{"compound": "IrNi3B2", "space_group": "C2/m", "system": "(110) surface, 10.1 Å film", "method": "SevenNet-l3i5 (machine-learned potential)", "surface formation energy [J/m^2]": 2.39}